First-principles data

compound, case, theory, remark, result
"SiH2I2 on CH2CHCH2-covered, Si-terminated CoSi2(111) (CH2CHCH2 coverage 6.3 nm⁻²)", 1.12 nm² surface supercell, RPBE//rev-vdW-DF2, the same calculation in rev-vdW-DF2 missed its lab check on clean surfaces; the surface itself rearranges; the search may have missed a lower arrangement of the layer, E_ads (negative if bound) 0.35 eV; ΔΔE_ads vs. clean surface (positive = weaker binding) 0.11 eV
polar Pca2₁ phase of HfO2 with 12.5 cat.% Gd and compensating vacancies on 3.12% of O sites, "(111) thin film under 0% biaxial strain, one quasirandom Hf28Gd4O62 supercell", r2SCAN meta-GGA, not checked against measurements, lattice constant a 5.266 Å; lattice constant b 5.087 Å; c lattice parameter 5.138 Å
a-InGaZnO (In:Ga:Zn = 3:2:1), "O atom (bonded to 3 In and 1 Ga; 2.51 Å from the defect) at interstitial H (charge -1; as a hydroxyl; nearest metals Ga at 2.3 Å, In at 2.3 Å, In at 2.6 Å, In at 2.9 Å and Ga at 2.9 Å)", HSE06 on r2SCAN geometries, "such values missed their lab check; a learned potential made the glass; it may ionize in a larger cell; metals trap two of the electrons, and in HSE06 such forms are almost never as stable as charge +1", ¹⁷O quadrupole coupling constant (C_Q) -2.25 MHz
aluminum nitride AlN, "substitutional Mn on the Al site, charge +2, spin 1, about C3v symmetry, nucleus: N with 1 Mn at 1.80 Å and 3 Al at 1.98 to 2.00 Å, 1.8 Å from the atom with the most spin, mean of 3 alike", HSE06 hybrid DFT, -, ¹⁴N principal hyperfine coupling constant (smallest in magnitude) -0.08 MHz; ¹⁴N HFC principal value A_ii (second largest in magnitude) -1.04 MHz; ¹⁴N HFC tensor principal value of greatest magnitude -8.79 MHz; part of the ¹⁴N hyperfine constant a_iso due to core-electron spin polarization 1.94 MHz